First-principles data

We ran Boltzmann equation in PET-MAD, on a structure that the potential relaxed and DFT didn't on CsCuO2 (Cmcm, no. 63) (temperature: 300) and found that its relative coherence contribution to the lattice thermal conductivity at 300 K (BTE, machine-learned potential) is 5.30 %, its fraction of the scattering of heat-carrying phonons arising from four-phonon (4ph) processes at 300 K in a Boltzmann transport calculation with a machine learning interatomic potential (MLIP) is 21.9 %, its phonon mean-free-path at a normalised accumulated thermal conductivity of 0.5 at 300 K (Peierls–Boltzmann equation, ML interatomic potential) is 6.5 nm, its 300 K lattice thermal conductivity (LTC) along a from the Peierls–Boltzmann equation using a machine-learned potential is 0.53 W/(m·K), its phononic thermal conductivity κph parallel to the crystallographic b axis at 300 K from the BTE with a machine learning potential (MLP) is 0.65 W/(m·K) and its phonon thermal conductivity along the c axis at 300 K from the BTE with an ML potential is 8.60 W/(m·K).
When AlSbO4 (Cmmm, no. 65) (temperature: 300) is calculated with Boltzmann equation in PET-MAD, on a structure that the potential relaxed and DFT didn't, the relative coherence contribution to the lattice thermal conductivity at 300 K (BTE, machine-learned potential) is 0.66 %, the fraction of the scattering of heat-carrying phonons arising from four-phonon (4ph) processes at 300 K in a Boltzmann transport calculation with a machine learning interatomic potential (MLIP) is 2.4 %, the phonon mean-free-path at a normalised accumulated thermal conductivity of 0.5 at 300 K (Peierls–Boltzmann equation, ML interatomic potential) is 64.8 nm, the 300 K lattice thermal conductivity (LTC) along a from the Peierls–Boltzmann equation using a machine-learned potential is 26.83 W/(m·K), the phononic thermal conductivity κph parallel to the crystallographic b axis at 300 K from the BTE with a machine learning potential (MLP) is 40.60 W/(m·K) and the phonon thermal conductivity along the c axis at 300 K from the BTE with an ML potential is 55.21 W/(m·K).
When MgZr7O15 (P-1, no. 2) (temperature: 300) is calculated with Boltzmann equation in PET-MAD, on a structure that the potential relaxed and DFT didn't, the relative coherence contribution to the lattice thermal conductivity at 300 K (BTE, machine-learned potential) is 65.19 %, the fraction of the scattering of heat-carrying phonons arising from four-phonon (4ph) processes at 300 K in a Boltzmann transport calculation with a machine learning interatomic potential (MLIP) is 4.7 %, the phonon mean-free-path at a normalised accumulated thermal conductivity of 0.5 at 300 K (Peierls–Boltzmann equation, ML interatomic potential) is 1.6 nm, the 300 K lattice thermal conductivity (LTC) along a from the Peierls–Boltzmann equation using a machine-learned potential is 1.87 W/(m·K), the phononic thermal conductivity κph parallel to the crystallographic b axis at 300 K from the BTE with a machine learning potential (MLP) is 1.72 W/(m·K) and the phonon thermal conductivity along the c axis at 300 K from the BTE with an ML potential is 1.73 W/(m·K).
We ran Boltzmann equation in PET-MAD, on a structure that the potential relaxed and DFT didn't on PbLa2V2WO12 (C2/c, no. 15) (temperature: 300) and found that its relative coherence contribution to the lattice thermal conductivity at 300 K (BTE, machine-learned potential) is 43.94 %, its fraction of the scattering of heat-carrying phonons arising from four-phonon (4ph) processes at 300 K in a Boltzmann transport calculation with a machine learning interatomic potential (MLIP) is 7.7 %, its phonon mean-free-path at a normalised accumulated thermal conductivity of 0.5 at 300 K (Peierls–Boltzmann equation, ML interatomic potential) is 4.7 nm, its 300 K lattice thermal conductivity (LTC) along a from the Peierls–Boltzmann equation using a machine-learned potential is 1.24 W/(m·K), its phononic thermal conductivity κph parallel to the crystallographic b axis at 300 K from the BTE with a machine learning potential (MLP) is 0.98 W/(m·K) and its phonon thermal conductivity along the c axis at 300 K from the BTE with an ML potential is 1.35 W/(m·K).
When ZnFe2O4 (Fd-3m) (temperature: 300) is calculated with Boltzmann equation in PET-OMat, on a structure that the potential relaxed and DFT didn't, the relative coherence contribution to the lattice thermal conductivity at 300 K (BTE, machine-learned potential) is 3.62 %, the fraction of the scattering of heat-carrying phonons arising from four-phonon (4ph) processes at 300 K in a Boltzmann transport calculation with a machine learning interatomic potential (MLIP) is 4.1 %, the phonon mean-free-path at a normalised accumulated thermal conductivity of 0.5 at 300 K (Peierls–Boltzmann equation, ML interatomic potential) is 95.9 nm, the 300 K lattice thermal conductivity (LTC) along a from the Peierls–Boltzmann equation using a machine-learned potential is 18.18 W/(m·K), the phononic thermal conductivity κph parallel to the crystallographic b axis at 300 K from the BTE with a machine learning potential (MLP) is 18.18 W/(m·K) and the phonon thermal conductivity along the c axis at 300 K from the BTE with an ML potential is 18.18 W/(m·K). As measured, it has a thermal conductivity of 0.0406 W/(cm K) (ceramic, 293 K, sintered at 1300 C) and a thermal conductivity of 6.28 W/(m K) (spinel, 298 K, approximate).
When ZnBeSe2 (I-42d, no. 122) (temperature: 300) is calculated with Boltzmann equation in PET-MAD, on a structure that the potential relaxed and DFT didn't, the relative coherence contribution to the lattice thermal conductivity at 300 K (BTE, machine-learned potential) is 0.88 %, the fraction of the scattering of heat-carrying phonons arising from four-phonon (4ph) processes at 300 K in a Boltzmann transport calculation with a machine learning interatomic potential (MLIP) is 7.7 %, the phonon mean-free-path at a normalised accumulated thermal conductivity of 0.5 at 300 K (Peierls–Boltzmann equation, ML interatomic potential) is 163.6 nm, the 300 K lattice thermal conductivity (LTC) along a from the Peierls–Boltzmann equation using a machine-learned potential is 18.70 W/(m·K), the phononic thermal conductivity κph parallel to the crystallographic b axis at 300 K from the BTE with a machine learning potential (MLP) is 18.70 W/(m·K) and the phonon thermal conductivity along the c axis at 300 K from the BTE with an ML potential is 17.78 W/(m·K).
We ran Boltzmann equation in PET-MAD, on a structure that the potential relaxed and DFT didn't on TaSbO5 (C2, no. 5) (temperature: 300) and found that its relative coherence contribution to the lattice thermal conductivity at 300 K (BTE, machine-learned potential) is 2.00 %, its fraction of the scattering of heat-carrying phonons arising from four-phonon (4ph) processes at 300 K in a Boltzmann transport calculation with a machine learning interatomic potential (MLIP) is 3.0 %, its phonon mean-free-path at a normalised accumulated thermal conductivity of 0.5 at 300 K (Peierls–Boltzmann equation, ML interatomic potential) is 68.5 nm, its 300 K lattice thermal conductivity (LTC) along a from the Peierls–Boltzmann equation using a machine-learned potential is 8.77 W/(m·K), its phononic thermal conductivity κph parallel to the crystallographic b axis at 300 K from the BTE with a machine learning potential (MLP) is 12.12 W/(m·K) and its phonon thermal conductivity along the c axis at 300 K from the BTE with an ML potential is 15.41 W/(m·K).
When YN (P63/mmc, no. 194) (temperature: 300) is calculated with Boltzmann equation in PET-MAD, on a structure that the potential relaxed and DFT didn't, the relative coherence contribution to the lattice thermal conductivity at 300 K (BTE, machine-learned potential) is 3.55 %, the fraction of the scattering of heat-carrying phonons arising from four-phonon (4ph) processes at 300 K in a Boltzmann transport calculation with a machine learning interatomic potential (MLIP) is 6.5 %, the phonon mean-free-path at a normalised accumulated thermal conductivity of 0.5 at 300 K (Peierls–Boltzmann equation, ML interatomic potential) is 7.5 nm, the 300 K lattice thermal conductivity (LTC) along a from the Peierls–Boltzmann equation using a machine-learned potential is 8.62 W/(m·K), the phononic thermal conductivity κph parallel to the crystallographic b axis at 300 K from the BTE with a machine learning potential (MLP) is 8.62 W/(m·K) and the phonon thermal conductivity along the c axis at 300 K from the BTE with an ML potential is 11.87 W/(m·K).